Crystal	Case	Theory	Remark	Result
low-density a-InGaZnO₄ (ρ = 5.24 g/cm³)	Zn atom (neighbours O at 1.85, 1.90, 2.06 and 2.10 Å; nearest metal Zn at 2.93 Å), undefected host, quenched structure no. 4	DFT-r2SCAN	not checked against measurements; a learned potential made the glass	initial-state Zn 1s core-level binding energy shift relative to the Zn average in the defect-free film -0.08 eV
amorphous Ga-Zn-O with Ga:Zn = 1:2	Zn atom (with a share of the trapped electrons; neighbours O at 2.07, 2.07 and 2.15 Å; nearest metal Ga at 2.39 Å; 3.21 Å from the defect) at an O vacancy holding one H (charge -1; as H on metal; the missing O was bonded to 2 Ga and 2 Zn; nearest metals Ga at 1.8 Å, Zn at 2.6 Å, Zn at 2.8 Å, Zn at 3.3 Å and Zn at 3.4 Å)	DFT-r2SCAN	not checked against measurements; a learned potential made the glass; metals trap two of the electrons, and in HSE06 such forms are almost never as stable as charge +1; includes a lasting rearrangement of the glass; without the cell's charged background, about 0.2 eV higher per unit of positive charge; with the core hole its sign may differ	initial-state Zn 1s core-level binding energy shift relative to the Zn average in the defect-free film 0.31 eV; initial-state Zn 1s core-level binding energy shift relative to the same atom in the defect-free structure 0.23 eV
amorphous In-Zn-O with In:Zn = 1:3	Zn atom (bonded to 4 O; 3.58 Å from the defect) at an O vacancy holding two H (charge 0; as two H on metals; the missing O was bonded to 1 In and 3 Zn; nearest metals Zn at 2.1 Å, Zn at 2.1 Å, Zn at 2.3 Å, In at 2.3 Å and Zn at 3.2 Å)	DFT-r2SCAN	not checked against measurements; a learned potential made the glass; with the core hole its sign may differ	initial-state Zn 1s core-level binding energy shift relative to the Zn average in the defect-free film -0.14 eV; initial-state Zn 1s core-level binding energy shift relative to the same atom in the defect-free structure 0.10 eV
amorphous InGaZnO_x (In/Ga/Zn molar ratio 5/1/6)	Zn atom (neighbours O at 1.97, 1.98 and 2.00 Å; H at 1.66 Å; nearest metal Zn at 2.99 Å; 1.66 Å from the defect) at interstitial H (charge -1; as H on metal; nearest metals Zn at 1.7 Å, Zn at 1.7 Å, Ga at 2.8 Å, Zn at 3.0 Å and In at 3.1 Å)	DFT-r2SCAN	not checked against measurements; a learned potential made the glass; usually not the lowest form at this charge; without the cell's charged background, about 0.2 eV higher per unit of positive charge; with the core hole its sign may differ	initial-state Zn 1s core-level binding energy shift relative to the Zn average in the defect-free film 0.41 eV; initial-state Zn 1s core-level binding energy shift relative to the same atom in the defect-free structure 0.12 eV
amorphous In-Ga-Zn oxide (In:Ga:Zn = 1:1:4)	Zn atom (bonded to 4 O; 2.57 Å from the defect) at an O vacancy (charge +2; the missing O was bonded to 1 In and 3 Zn; nearest metals Zn at 2.0 Å, Zn at 2.3 Å, In at 2.4 Å, Zn at 2.6 Å and Zn at 3.3 Å)	DFT-r2SCAN	not checked against measurements; a learned potential made the glass; without the cell's charged background, about 0.2 eV higher per unit of positive charge; with the core hole its sign may differ	initial-state Zn 1s core-level binding energy shift relative to the Zn average in the defect-free film 0.07 eV; initial-state Zn 1s core-level binding energy shift relative to the same atom in the defect-free structure 0.59 eV
amorphous Ga-Zn-O with Ga:Zn = 1:1	Zn atom (bonded to 3 O; to 4 O without the defect; 2.67 Å from the defect) at an O vacancy holding one H (charge +1; as H on metal; the missing O was bonded to 2 Ga and 2 Zn; nearest metals Ga at 1.8 Å, Zn at 2.0 Å, Ga at 2.5 Å, Zn at 2.7 Å and Zn at 2.9 Å)	DFT-r2SCAN	not checked against measurements; a learned potential made the glass; without the cell's charged background, about 0.2 eV higher per unit of positive charge; with the core hole its sign may differ	initial-state Zn 1s core-level binding energy shift relative to the Zn average in the defect-free film 0.72 eV; initial-state Zn 1s core-level binding energy shift relative to the same atom in the defect-free structure 0.36 eV
amorphous InGaZnO_x (In/Ga/Zn molar ratio 1/3/6)	Zn atom (bonded to 4 O; 3.21 Å from the defect) at an O vacancy (charge 0; the missing O was bonded to 1 In and 2 Zn; nearest metals Zn at 1.6 Å, Zn at 1.7 Å, In at 1.9 Å, Zn at 3.0 Å and Zn at 3.0 Å)	DFT-r2SCAN	not checked against measurements; a learned potential made the glass; with the core hole its sign may differ	initial-state Zn 1s core-level binding energy shift relative to the Zn average in the defect-free film 0.25 eV; initial-state Zn 1s core-level binding energy shift relative to the same atom in the defect-free structure 0.07 eV
amorphous Ga-Zn-O with Ga:Zn = 1:5	Zn atom (bonded to 3 O; to 4 O without the defect; 3.56 Å from the defect) at an O vacancy holding one H (charge +1; as H on metal; the missing O was bonded to 4 Zn; nearest metals Zn at 1.7 Å, Zn at 2.1 Å, Zn at 2.8 Å, Zn at 3.2 Å and Zn at 3.6 Å)	DFT-r2SCAN	not checked against measurements; a learned potential made the glass; includes a lasting rearrangement of the glass; without the cell's charged background, about 0.2 eV higher per unit of positive charge; with the core hole its sign may differ	initial-state Zn 1s core-level binding energy shift relative to the Zn average in the defect-free film 0.88 eV; initial-state Zn 1s core-level binding energy shift relative to the same atom in the defect-free structure 0.82 eV
amorphous InGaZnO_x (In/Ga/Zn molar ratio 1/1/2)	Zn atom (bonded to 4 O; to 3 O without the defect; 3.30 Å from the defect) at an O vacancy (charge +2; the missing O was bonded to 2 Ga and 1 Zn; nearest metals Ga at 1.7 Å, Zn at 1.9 Å, Ga at 1.9 Å, Zn at 3.3 Å and In at 3.3 Å)	DFT-r2SCAN	not checked against measurements; a learned potential made the glass; the structure isn't a minimum in HSE06; includes a lasting rearrangement of the glass; without the cell's charged background, about 0.2 eV higher per unit of positive charge; with the core hole its sign may differ	initial-state Zn 1s core-level binding energy shift relative to the Zn average in the defect-free film 0.35 eV; initial-state Zn 1s core-level binding energy shift relative to the same atom in the defect-free structure -0.45 eV
amorphous In-Ga-Zn oxide (In:Ga:Zn = 2:1:2)	Zn atom (bonded to 4 O; 3.97 Å from the defect) at an O vacancy (charge 0; the missing O was bonded to 1 In, 1 Ga and 1 Zn; nearest metals Ga at 1.6 Å, Zn at 1.6 Å, In at 2.0 Å, In at 3.5 Å and Ga at 3.6 Å)	DFT-r2SCAN	not checked against measurements; a learned potential made the glass; with the core hole its sign may differ	initial-state Zn 1s core-level binding energy shift relative to the Zn average in the defect-free film 0.09 eV; initial-state Zn 1s core-level binding energy shift relative to the same atom in the defect-free structure -0.02 eV
amorphous In-Zn-O with In:Zn = 1:5	Zn atom (bonded to 4 O; 3.95 Å from the defect) at interstitial H (charge -1; as H on metal; nearest metals Zn at 1.7 Å, Zn at 1.9 Å, In at 2.5 Å, Zn at 2.6 Å and Zn at 2.7 Å)	DFT-r2SCAN	not checked against measurements; a learned potential made the glass; usually not the lowest form at this charge; without the cell's charged background, about 0.2 eV higher per unit of positive charge; with the core hole its sign may differ	initial-state Zn 1s core-level binding energy shift relative to the Zn average in the defect-free film 0.21 eV; initial-state Zn 1s core-level binding energy shift relative to the same atom in the defect-free structure -0.01 eV
amorphous In-Ga-Zn oxide (In:Ga:Zn = 2:2:1)	Zn atom (bonded to 4 O; 3.38 Å from the defect) at interstitial H (charge +1; as a hydroxyl; nearest metals Zn at 2.3 Å, Zn at 2.5 Å, In at 2.7 Å, Ga at 2.9 Å and Ga at 3.0 Å)	DFT-r2SCAN	not checked against measurements; a learned potential made the glass; includes a lasting rearrangement of the glass; without the cell's charged background, about 0.2 eV higher per unit of positive charge; with the core hole its sign may differ	initial-state Zn 1s core-level binding energy shift relative to the Zn average in the defect-free film 0.17 eV; initial-state Zn 1s core-level binding energy shift relative to the same atom in the defect-free structure 0.12 eV
amorphous InGaZnO_x (In/Ga/Zn molar ratio 2/1/1)	Zn atom (bonded to 4 O; 3.62 Å from the defect) at an O vacancy holding one H (charge -1; as H on metal; the missing O was bonded to 1 In, 1 Ga and 1 Zn; nearest metals Zn at 1.9 Å, In at 2.2 Å, Ga at 2.4 Å, Ga at 3.0 Å and Ga at 3.4 Å)	DFT-r2SCAN	not checked against measurements; a learned potential made the glass; metals trap two of the electrons, and in HSE06 such forms are almost never as stable as charge +1; includes a lasting rearrangement of the glass; without the cell's charged background, about 0.2 eV higher per unit of positive charge; with the core hole its sign may differ	initial-state Zn 1s core-level binding energy shift relative to the Zn average in the defect-free film -0.20 eV; initial-state Zn 1s core-level binding energy shift relative to the same atom in the defect-free structure -0.27 eV